Calculated properties

* clean α-quartz SiO2(0001) terminated with Si–O–Si bridges, reaction Ta(NMe2)5 → Ta(NMe2)4* + NMe2* (dissociative adsorption), lateral cell size 1.44 nm²: RPBE//r2SCAN+rVV10 (remark: r2SCAN+rVV10 missed its lab check on barriers; may be largely strain) energy barrier relative to the adsorbed reactants 4.86 eV, relative energy of the TS (separated reactants = 0) 5.30 eV, effective barrier (largest climb from any state to a later one along the reaction path) 5.30 eV